L1₁-ordered PtCu, +2% [0001] uniaxial strain / MEAM (force field) / mean atomic volume: 13.9 Å³/atom
orthorhombic VMo₄ (No. 69), -1.5% [100] uniaxial strain / PET-OMAD-S (machine-learned potential) / mean atomic volume: 14.8 Å³/atom
Nb3Mn8Al (P3m1), -3% biaxial strain in the (0001) plane / PET-OMat-S (machine-learned potential) / energy difference ΔE with respect to the unstrained lattice: 23.48 meV/atom / direction-averaged in-plane stress σ_ip (positive for tension): -10.34 GPa
trigonal TaWS₂Se₂ (No. 156), biaxially strained by +1.2% in the (0001) plane / r2SCAN+rVV10 / calculated E_gap: 0.00 eV
BaSrFeBiO6 (F-43m), at 2 GPa / GGA-PBEsol (remark: not the ground state) / largest local spin magnetic moment μ_spin: 2.300 μ_B
hexagonal TaNbC₂ (No. 174), +1.5% [0001] uniaxial strain / PET-OMat-S (machine-learned potential) / energy difference ΔE with respect to the unstrained lattice: 4.275 meV/atom / uniaxial stress σ (positive in tension): 7.305 GPa
Pb2F2ClBr (P4mm), -3% uniaxial strain along [100] / GGA-PBE / static dielectric constant ε_0: 63.5
monoclinic Zr₂VN₃ (No. 12), biaxially strained by -1% in the (001) plane / GGA-PBEsol / a-axis length: 13.70 angstrom / b: 3.120 angstrom / lattice parameter c: 3.113 angstrom / ρ: 7.057 g/cm^3 / mean distance to the closest neighbouring atom: 2.157 angstrom / minimum first-shell distance around N: 2.115 angstrom